Computed values

W(110) (clean surface), surface W atom (bonded to H and 10 W, and to C of the adsorbate; level with the adsorbate-free surface's top heavy atom; one of 2 alike) beside reacted SiMe2(NMe2)2 (split into C5H15N2Si (on W) and CH3 (on W)), coverage 0.88 per nm² by r2SCAN+rVV10 (remark: other products may be lower) -> bonded W–H distance 2.20 Å, shortest W–W bond length 2.70 Å, largest bonded W–W distance 3.16 Å, W–C bond length to the adsorbate 2.42 Å
gaseous bis(cyclopentadienyl)dihydridotungsten (WCp2H2), W atom (bonded to 2 H and 10 C), isolated molecule by r2SCAN+rVV10 -> bonded W–H distance 1.69 Å, min. W-C bond distance 2.22 Å, largest bond length d(W–C) 2.34 Å